Simulation summary

r2SCAN predicts that As substituting for Se (next to 3 Ba, 2 Ca and 1 Sr) in Ba2SrCaSe4 [P2/m] (1 in 24) has an energy of substitution of 3.02 eV.

r2SCAN predicts that a Si-on-P substitution (site 7 of 7) in In<sub>4</sub>Ga<sub>3</sub>P<sub>7</sub> [#160] (1 in every 21 substituted) has an energy of substitution of 1.93 eV.

HSE06 predicts that a Hg-on-Ga substitution in InGa<sub>2</sub>AlSb<sub>4</sub> [#111] (1 in every 8 substituted) (remark: doubtful: it includes the strain energy of another functional's geometry) has an energy of substitution of 1.06 eV.

HSE06 gives V substituting for Ag in orthorhombic AgCNS [Pnnm] (1 in 8) (remark: doubtful: it includes the strain energy of another functional's geometry) an energy of substitution of -0.29 eV.

PBEsol predicts that a S-on-N substitution (site 2 of 8) in ScInN<sub>2</sub> [#160] (1 in every 24 substituted) has an energy of substitution of 0.61 eV.

r2SCAN+SOC predicts that a Mg-on-Cu substitution in Cu<sub>2</sub>HgSnS<sub>2</sub>Te<sub>2</sub> [#5] (1 in every 8 substituted) (remark: doubtful: it includes the strain energy of another functional's geometry) has an energy of substitution of -1.34 eV.

r2SCAN predicts that an Ag-on-Pt substitution in SrPtAl<sub>6</sub> [#123] (1 in every 4 substituted) has an energy of substitution of 2.85 eV.

HSE06 predicts that a Ga-on-Zn substitution (4-fold site) in Ba<sub>2</sub>Zn<sub>3</sub>In<sub>2</sub> [#12] (1 in every 12 substituted) has an energy of substitution of -0.48 eV.

PET-OMat-S (machine-learned potential) gives Ta substituting for V in ZrNbV4 [F-43m] (1 in 16) an energy of substitution of 0.18 eV.

vdW-DF3-opt1 predicts that an Au-on-Cu substitution in CaY<sub>2</sub>Cu [#123] (1 in every 8 substituted) (remark: doubtful: it includes the strain energy of another functional's geometry) has an energy of substitution of -1.24 eV.

rVV10 predicts that a Se-on-Te substitution (4-fold site) in Ti<sub>4</sub>SnTe<sub>8</sub> [#166] (1 in every 16 substituted) (remark: doubtful: it includes the strain energy of another functional's geometry) has an energy of substitution of -0.74 eV.

r2SCAN predicts that Zn substituting for Cu in Cu2InAlS4 [I-42m] (1 in 8) has an energy of substitution of 0.46 eV.

PBEsol predicts that a Mg-on-Co substitution (site 2 of 2) in FeCo<sub>2</sub>NiSe<sub>6</sub> [#146] (1 in every 6 substituted) has an energy of substitution of -0.78 eV.

r2SCAN+rVV10 predicts that a Ge-on-Cr substitution in CrIr<sub>3</sub> [#221] (1 in every 8 substituted) (remark: doubtful: it includes the strain energy of another functional's geometry) has an energy of substitution of 1.08 eV.

r2SCAN+D3(BJ)-ATM predicts that a P-on-N substitution (site 1 of 4) in GaAl<sub>2</sub>N<sub>3</sub> [#12] (1 in every 18 substituted) (remark: doubtful: it includes the strain energy of another functional's geometry) has an energy of substitution of 5.52 eV.

SOGGA gives a Se-on-S substitution (3-fold site) in Bi<sub>4</sub>As<sub>2</sub>S<sub>3</sub> [#164] (1 in every 12 substituted) (remark: doubtful: it includes the strain energy of another functional's geometry) an energy of substitution of -0.06 eV.